First-principles data

Task: estimate the DFT-PBEsol result for ordered Cd0.5Zn0.5S (P3m1, trigonal).
Answer: hole conductivity effective mass (directional harmonic mean) 0.384 m₀

Task: estimate the DFT-PBE result for Li2 Te4 Zn3 (P-43m, cubic).
Answer: hole conductivity effective mass (directional harmonic mean) 0.236 m₀

Q: What does DFT-r2SCAN give for vacancy-ordered double perovskite cesium tin(IV) chloride (remark: doubtful)?
A: The hole conductivity effective mass (directional harmonic mean) is 1.881 m₀.

Q: What does MS2 give for ordered CsSnI0.5Br2Cl0.5 (P4/mmm, tetragonal) (periodic 1/1 multilayer)?
A: The hole conductivity effective mass (directional harmonic mean) is 0.063 m₀.

Q: What does DFT (LDA) give for Ag2 In1 Te4 Y1 (I-4, tetragonal) (periodic 1/1 multilayer) (remark: doubtful)?
A: The hole conductivity effective mass (directional harmonic mean) is 0.614 m₀.

Q: What does DFT-PBE give for ordered Cd0.75Zn0.25Te0.25S0.25Se0.5 (Pm, monoclinic) (periodic 1/1 multilayer) (remark: doubtful: the cells may differ in a second way, such as a distortion that only some of them made, so their differences needn't come from the stated change)?
A: The hole conductivity effective mass (directional harmonic mean) is 0.219 m₀.

Q: What does DFT-PBEsol give for ordered Ga0.5Al0.5As0.75Sb0.25 (C2, monoclinic)?
A: The hole conductivity effective mass (directional harmonic mean) is 0.132 m₀.

Q: What does RPBE give for rhombohedral BiAlO3 (R3c, rhombohedral)?
A: The hole conductivity effective mass (directional harmonic mean) is 1.545 m₀.

Task: estimate the mBJ result for ZrSnHf2O8 (Cmmm) (1 + 1 superlattice).
Answer: hole conductivity effective mass (directional harmonic mean) 2.181 m₀

Q: What does DFT-PBEsol give for ordered In0.25Al0.75As0.5P0.5 (Amm2, orthorhombic) (periodic 3/3 multilayer)?
A: The hole conductivity effective mass (directional harmonic mean) is 0.257 m₀.

Q: What does DFT-PBE give for ordered Mg0.5Zn0.5SiS3 (P1, triclinic) (periodic 2/2 multilayer)?
A: The hole conductivity effective mass (directional harmonic mean) is 1.720 m₀.

Task: estimate the PBEsol+D3(BJ) result for CuAu-ordered GaP0.5As0.5 (P-4m2, tetragonal).
Answer: hole conductivity effective mass (directional harmonic mean) 0.151 m₀, Hill-averaged shear modulus GH 47.14 GPa, Young's modulus E in the Hill approximation 117.6 GPa, C11 150.0 GPa, C12 28.39 GPa and C13 55.43 GPa